DFT results

With r2SCAN+D3(BJ)-ATM, we obtain for Ba4BiCl5 (space group Immm) a hole mass (harmonic mean over directions) of 0.585 m_e.

With r2SCAN meta-GGA, we obtain for Al3PAs2 (space group P63mc) a hole mass (harmonic mean over directions) of 0.358 m_e.

With r2SCAN-L, we obtain for SnSi3O8 (space group P-4) (remark: doubtful) a hole mass (harmonic mean over directions) of 5.352 m_e.

With rVV10, we obtain for SnPb3Cl4I4 (space group P1) (remark: doubtful: it relaxed to a cell whose proportions differ from the given one's by over 8%) a hole mass (harmonic mean over directions) of 1.515 m_e, a shear modulus (Hill average) of 5.54 GPa, a Young's modulus (Hill average) of 15.31 GPa, a highest zone-centre vibration of the computed cell of 182.7 cm⁻¹, an energy of mixing from PbClI and SnClI in the C2/m structure of 0.233 meV/atom and a Poisson's ratio (Hill average) of 0.382.

Calculations on ordered Hf0.25Zr0.75F2 (space group R3m) with v2-sregTM yield a hole mass (harmonic mean over directions) of 1.008 m_e.

Calculations on Ca2MgSe3 (space group P-3m1) with DFT (PBEsol) yield a hole mass (harmonic mean over directions) of 0.388 m_e, a shear modulus (Hill average) of 35.02 GPa, a Young's modulus (Hill average) of 86.95 GPa, an elastic constant C11 of 99.41 GPa and an elastic constant C12 of 32.55 GPa.

Calculations on In2GaAlSbP3 (space group Pm) with r2SCAN meta-GGA yield a hole mass (harmonic mean over directions) of 0.206 m_e, a highest zone-centre vibration of the computed cell of 401.0 cm⁻¹ and an energy of mixing from Ga3AlSbP3 and In3AlSbP3 in the Pm structure of -23.59 meV/atom.

Calculations on MgIn2GeN4 (space group I-42m) with r2SCAN+D3(BJ)-ATM yield a hole mass (harmonic mean over directions) of 0.344 m_e.